rhombohedral ordered InP0.5Sb0.5 (R3m, no. 160), under uniaxial strain of +1.5% in the [0001] direction
functional: LDA
density of electronic states g(E) within roughly 0.2 eV on either side of the Fermi level: 0.064 states/eV per atom

trigonal SnSi2Ge3 (P3m1, no. 156), under uniaxial strain of +0.8% in the [1-100] direction
functional: SCAN
theoretical bandgap energy: 0.0 eV

orthorhombic TiCr2NbO8 (Cmmm, no. 65)
functional: PBEsol
lowest ω_opt(Γ) (< 0 if imaginary): -55.91 1/cm

orthorhombic Co4Ni3Cu (Pmmm, no. 47), under 4 GPa
functional: AM05
density of electronic states g(E) within roughly 0.2 eV on either side of the Fermi level: 1.175 states/eV per atom
spin polarisation in the vicinity of the Fermi level: -71.30 %
largest local magnetic moment (spin contribution): 1.590 Bohr magnetons

orthorhombic WAg (Cmmm, no. 65)
functional: r²SCAN
remark: without LO-TO splitting
top zone-centre optical mode: 171 1/cm

GaAlWO6 (P-421m)
functional: PET-MAD-S 1.6 (machine-learned potential)
VRH shear modulus G: 124.5 GPa
Young's modulus (Voigt–Reuss–Hill average): 314.7 GPa
elastic modulus C11: 308.5 GPa
elastic modulus C12: 179.4 GPa
elastic modulus C13: 145.0 GPa
elastic modulus C33: 462.8 GPa

GaN
functional: optB88-vdW
theoretical smallest valence-to-conduction band gap at the same k-point: 1.696 eV
experiment: band gap = 3.45 eV (hexagonal)

trigonal Mg3Zn2CdS3Se3 (P31m, no. 157), under uniaxial strain of +1.2% in the [0001] direction
functional: HSE06@PBE
theoretical smallest valence-to-conduction band gap at the same k-point: 2.772 eV